Simulation summary

- LaOSn [P4/nmm]: HSE06 density 6.50 g/cm³, energy above competing phases -47 meV/atom
- CN2O2Y2 [P-3m1]: rev-vdW-DF2 density 4.27 g/cm³, energy above competing phases -60 meV/atom
- STeZr [P-3m1]: rev-vdW-DF2 density 5.38 g/cm³, energy above competing phases 53 meV/atom, states at Fermi level 0.32 per eV per atom
- GeO6Ti2 [P42/mnm]: r²SCAN density 4.84 g/cm³, energy above competing phases 33 meV/atom, cohesive energy 6.14 eV/atom
- GaO10Sc3Ti2 [P21]: r2SCAN+U density 4.41 g/cm³, energy above competing phases 45 meV/atom
- Ag3K3P2 [R-3m]: r2SCAN+rVV10 density 4.06 g/cm³, energy above competing phases -29 meV/atom, cohesive energy 2.81 eV/atom
- BaO8V3 [P21/m]: r2SCAN+U density 4.29 g/cm³, energy above competing phases -16 meV/atom
- CoGeLa [P4/nmm], non-spin-polarized: r²SCAN density 7.25 g/cm³, cohesive energy 4.72 eV/atom, states at Fermi level 0.73 per eV per atom
- Ho3O7Os [C2221]: r²SCAN density 9.39 g/cm³, energy above competing phases -17 meV/atom
- N2TiV [R-3m]: r²SCAN density 5.68 g/cm³, energy above competing phases 27 meV/atom, cohesive energy 6.36 eV/atom, states at Fermi level 0.12 per eV per atom
- O5PRe [C2/c]: r²SCAN density 4.83 g/cm³, energy above competing phases 0 meV/atom, cohesive energy 5.55 eV/atom
- orthorhombic perovskite O3SnSr [Pnma]: r²SCAN density 6.37 g/cm³, energy above competing phases -39 meV/atom, cohesive energy 5.20 eV/atom [measured: density 6.56 g/cm³ (orthorhombic, powder, X-ray density)]
- Al8Mo3 [C2/m]: r²SCAN density 5.10 g/cm³, energy above competing phases -22 meV/atom, cohesive energy 4.52 eV/atom, states at Fermi level 0.04 per eV per atom [measured: density 5.049 g/cm³ (monoclinic, phase stable above 1403 K, X-ray)]
- orthorhombic N5Ta3: r²SCAN density 9.94 g/cm³, energy above competing phases -114 meV/atom, cohesive energy 7.22 eV/atom [measured: density 9.85 g/cm³]
- spinel CoMn2O4: r2SCAN+U density 5.07 g/cm³, energy above competing phases -28 meV/atom
- Cu3Th [Cmcm]: r²SCAN density 10.36 g/cm³, energy above competing phases 10 meV/atom, cohesive energy 4.55 eV/atom, states at Fermi level 0.57 per eV per atom
- Pr2Ni2Cd [P4/mbm]: r²SCAN density 7.78 g/cm³, energy above competing phases 22 meV/atom, states at Fermi level 0.63 per eV per atom
- Al6Mn6Tm [Imm2]: r²SCAN density 5.47 g/cm³, energy above competing phases 36 meV/atom, states at Fermi level 0.47 per eV per atom
- AsGeTe2 [P4/mmm]: r2SCAN+rVV10 density 6.53 g/cm³, energy above competing phases 109 meV/atom, cohesive energy 2.96 eV/atom, states at Fermi level 0.48 per eV per atom
- O4Sc2Sr [Cmcm]: r²SCAN density 4.56 g/cm³, energy above competing phases 32 meV/atom, cohesive energy 6.65 eV/atom [measured: O4Sc2Sr (Pnma): density 4.59 g/cm³]
- Y4AuTe3 [Cmmm]: r2SCAN+rVV10 density 6.82 g/cm³, energy above competing phases 31 meV/atom, cohesive energy 5.00 eV/atom, states at Fermi level 0.62 per eV per atom
- Aurivillius-phase Bi4O18Sr2Ti5 [Aea2]: r2SCAN+rVV10 density 7.09 g/cm³, energy above competing phases 4 meV/atom, cohesive energy 5.86 eV/atom
- CSZr2 MAX phase: PBEsol density 6.26 g/cm³, energy above competing phases -60 meV/atom, states at Fermi level 0.17 per eV per atom [measured: density 6.2 g/cm³]
- In2PbSe [I-42d]: r2SCAN+rVV10 density 6.32 g/cm³, energy above competing phases 133 meV/atom, cohesive energy 2.98 eV/atom, states at Fermi level 0.02 per eV per atom
- Ba3Mn2O8 [R-3m]: r²SCAN density 5.33 g/cm³, energy above competing phases -60 meV/atom, cohesive energy 5.26 eV/atom [measured: density 5.25 g/cm³]
- NaNb5Se8 [C2/m]: r²SCAN density 6.35 g/cm³, energy above competing phases 71 meV/atom, cohesive energy 4.84 eV/atom, states at Fermi level 0.33 per eV per atom
- F5K2Mo [C2/c]: r2SCAN+U density 3.18 g/cm³, energy above competing phases -2 meV/atom
- CuGaTeS [I212121]: r²SCAN density 5.35 g/cm³, energy above competing phases 66 meV/atom, cohesive energy 3.45 eV/atom
- Al2CS [P-3m1]: r²SCAN density 2.56 g/cm³, energy above competing phases -31 meV/atom, cohesive energy 5.16 eV/atom
- AgAlSeS [Cc]: r2SCAN+rVV10 density 4.53 g/cm³, energy above competing phases 3 meV/atom, cohesive energy 3.98 eV/atom
- ErFe2Co2B [Cmm2]: r²SCAN density 8.91 g/cm³, energy above competing phases 107 meV/atom, states at Fermi level 0.37 per eV per atom
- GaV2O4 [I41/amd]: r2SCAN+U density 5.32 g/cm³, energy above competing phases -44 meV/atom, states at Fermi level 0.13 per eV per atom